* SiO₂(101) (α-cristobalite, 4.9 single silanols/nm²), band of the Si-O stretch of OH bonded to Si (mixed with the motion of the slab's own bonds; bend of OH bonded to Si; 2 modes per cell) at the reacting site before the step O-SiMe3* + MgCp2 → O-Mg(C5H5)* + Si(C5H5)Me3 (earlier: SiMe3(NMe2) binds at O-H and loses NMe2 as HNMe2), 1.6 nm² supercell: DFT-PBEsol (remark: such values missed their lab check in r2SCAN+rVV10) harmonic wavenumber (intensity-weighted mean) 954 cm-1